BaCu$_5$GaP$_2$ (space group P4/mmm, #123) was studied in r2SCAN meta-GGA, where its real part of the relative permittivity at 633 nm equals 1.9 and its ε$_2$ at 633 nm equals 12. Within r2SCAN meta-GGA, Hf$_2$NiAu$_3$Al$_2$ (space group P3m1, #156) is found to have a real part of the relative permittivity at 633 nm of 8.5 and an ε$_2$ at 633 nm of 16. Within r2SCAN meta-GGA, HfIn (space group P2/m, #10) is found to have a real part of the relative permittivity at 633 nm of 2.8 and an ε$_2$ at 633 nm of 20. Within r2SCAN meta-GGA, CaIr2Zn5 (space group Immm) is found to have a real part of the relative permittivity at 633 nm of -4.5 and an ε$_2$ at 633 nm of 20. Within r²SCAN+rVV10, La$_5$S$_6$ (space group C2/m, #12) is found to have a real part of the relative permittivity at 633 nm of 1.6 and an ε$_2$ at 633 nm of 1.4. Within r2SCAN meta-GGA, Hf$_3$Ta$_3$N (space group Fd-3m, #227) is found to have a real part of the relative permittivity at 633 nm of 2.0 and an ε$_2$ at 633 nm of 20. Y$_3$Zr$_3$TaN$_8$ (space group R-3m, #166) was studied in r2SCAN meta-GGA, where its real part of the relative permittivity at 633 nm equals 2.1 and its ε$_2$ at 633 nm equals 1.0. Within r2SCAN meta-GGA, Ba$_2$MgIn$_3$ (space group Cm, #8) is found to have a real part of the relative permittivity at 633 nm of 0.94 and an ε$_2$ at 633 nm of 24. Mg4Rh3Cu (space group I4/mmm) was studied in r2SCAN meta-GGA, where its real part of the relative permittivity at 633 nm equals -10 and its ε$_2$ at 633 nm equals 17. Within r2SCAN meta-GGA, Ni$_3$Zn$_2$Al$_2$ (space group R-3m, #166) is found to have a real part of the relative permittivity at 633 nm of -12 and an ε$_2$ at 633 nm of 14. MgRuIr$_2$Ga$_4$ (space group R-3m, #166) was studied in r2SCAN meta-GGA, where its real part of the relative permittivity at 633 nm equals -1.7 and its ε$_2$ at 633 nm equals 23. Within r2SCAN meta-GGA, LaYAgIn (space group F-43m, #216) is found to have a real part of the relative permittivity at 633 nm of 1.0 and an ε$_2$ at 633 nm of 16. Ir$_5$Zn$_2$GeB$_2$ (space group P4/mbm, #127) was studied in r2SCAN meta-GGA, where its real part of the relative permittivity at 633 nm equals 9.0 and its ε$_2$ at 633 nm equals 19. ScCu$_6$Si$_2$ (space group P4/mmm, #123) was studied in r2SCAN meta-GGA, where its real part of the relative permittivity at 633 nm equals -7.1 and its ε$_2$ at 633 nm equals 11. AuSn$_2$ (space group R-3m, #166) was studied in r2SCAN meta-GGA, where its real part of the relative permittivity at 633 nm equals -28 and its ε$_2$ at 633 nm equals 22. Within r2SCAN meta-GGA, MgPd (space group P4/mmm, #123) is found to have a real part of the relative permittivity at 633 nm of -9.3 and an ε$_2$ at 633 nm of 8.7. ScTiB$_4$ (space group P6/mmm, #191) was studied in r2SCAN meta-GGA, where its real part of the relative permittivity at 633 nm equals 8.0 and its ε$_2$ at 633 nm equals 15. HfNi$_5$Sb (space group P4/mmm, #123) was studied in r2SCAN meta-GGA, where its real part of the relative permittivity at 633 nm equals -8.9 and its ε$_2$ at 633 nm equals 40. Within r2SCAN meta-GGA, Ti$_2$PtN (space group R-3m, #166) is found to have a real part of the relative permittivity at 633 nm of -5.3 and an ε$_2$ at 633 nm of 15. Within r2SCAN meta-GGA, Rh$_4$Pt$_5$Cu (space group P4/mmm, #123) is found to have a real part of the relative permittivity at 633 nm of -25 and an ε$_2$ at 633 nm of 26. Zr$_5$TaRu$_4$ (space group P4/mmm, #123) was studied in r2SCAN meta-GGA, where its real part of the relative permittivity at 633 nm equals 2.0 and its ε$_2$ at 633 nm equals 24. Within r2SCAN meta-GGA, Ba$_4$CaTa$_3$O$_{12}$ (space group Im-3m, #229) is found to have a real part of the relative permittivity at 633 nm of 2.9 and an ε$_2$ at 633 nm of 0.63. Within r2SCAN meta-GGA, RhIr2Zn5 (space group I4/mmm) is found to have a real part of the relative permittivity at 633 nm of -2.3 and an ε$_2$ at 633 nm of 21. Within r2SCAN meta-GGA, Li$_5$Hg$_3$ (space group Cmmm, #65) is found to have a real part of the relative permittivity at 633 nm of -21 and an ε$_2$ at 633 nm of 11.